r²SCAN predicts that H-decorated O vacancy near the interface of amorphous HfO₂ on amorphous In₂O₃ (5.4 Å into the amorphous HfO2 from interface 1) (remark: one site in one model; shallow levels aren't counted; the passivant doesn't stay bonded at the defect; includes a wider rearrangement of the stack) has a stable charge q between the valence and conduction band edges of a-In₂O₃ of 3 e.